compound & space group & case & theory & remark & result \\
\hline
AuCuInSn & P3m1 & - & DFT-PBE & doubtful: it includes the strain energy of another functional's geometry & formation energy referenced to the P-3m1 phases of AuCuSn2 and AuCuIn2 -8.543 meV/atom \\
Hf2S2SeTe & Pm & - & PBE+D3(BJ) & - & volume 24 A^3/atom \\
pyrite-type palladium diarsenide(001) surface & - & 9.0 Å film & optB88-vdW & doubtful: it includes the strain energy of another functional's geometry & surface energy per unit area 1.0 J/m2 \\
InGaAl2Se2S4 & Pm & - & r2SCAN+D3(BJ) & doubtful: it includes the strain energy of another functional's geometry & formation energy referenced to the Pm phases of InGaAl2Se6 and InGaAl2S6 11.09 meV/atom \\
sodium carbide(110) surface & I41/acd & 7.1 Å film & DFT-PBEsol & - & surface energy per unit area 0.5 J/m2 \\
Sb2SSeI2 & P21/m & - & PBE+D3(BJ) & - & Hill-averaged shear modulus G_H 12.12 GPa; modulus of elasticity (Hill average) 30.65 GPa \\
SnPbGe2 & P3m1 & - & DFT-PBE & - & volume 31 A^3/atom \\
Al4TeSe2S & P3m1 & P-on-Se substitution (site 2 of 2), 1 in 8 & MACE-MPA-0 (machine-learned potential) & doubtful: it includes the strain energy of another functional's geometry & substitution energy E_sub 1.3 eV \\
Hf2SSe3 & P-3m1 & - & PBE+D3(BJ) & - & CBM effective mass 0.39 mₑ \\
CuAu-ordered InGaP2 & P-4m2 & - & DFT (LDA) & doubtful: it includes the strain energy of another functional's geometry & formation energy referenced to the F-43m phases of GaP and InP 24.42 meV/atom \\
IrCo5 & Cmmm & - & DFT-PBEsol & - & volume 11 A^3/atom \\
germanium(IV) nitride & I-43d & Sb-on-Ge substitution, 1 in 12 & RPBE & doubtful & total spin moment per cell 0.481 Bohr magnetons; maximum local spin moment 0.058 Bohr magnetons \\
BaSnS2(010) surface & P21/c & 6.0 Å film & DFT-PBEsol & - & electron affinity χ 2.0 eV \\
BaCuRuAs2 & I-4m2 & neutral Ru antisite on the Cu site, 25-atom cell & RPBE & - & near-Fermi-level density of states (DOS, window half-width ≈ 0.4 eV) 0.697 states/eV per atom \\
PtNiCuAl2 & P3m1 & - & SevenNet-0 (machine-learned potential) & - & formation energy -0.6 eV/atom \\
CsCl-type FeCo & - & Al-on-Fe substitution, 1 in 16 & PET-OMat-S (machine-learned potential) & - & substitution energy E_sub -1.1 eV \\